{"compound": "BeZnSi2P4", "space_group": "I-4, No. 82", "method": "r²SCAN", "elastic constant C16 [GPa]": 0.8}